Computed values

## MgPb2Se5Sn2 (space group No. 44), neutral Se-on-Pb antisite (Se(Pb)) (site 2 of 2), 30-atom cell, chemical potentials of the pure elements
LDA results
remark: doubtful: it includes the strain energy of another functional's geometry
defect formation energy: 1.9 eV

## C5Si4Ti (space group No. 44), neutral vacant Ti site (Va(Ti)), 50-atom cell, chemical potentials of the pure elements
SevenNet-l3i5+D3(BJ) (machine-learned potential) results
defect formation energy: 5.4 eV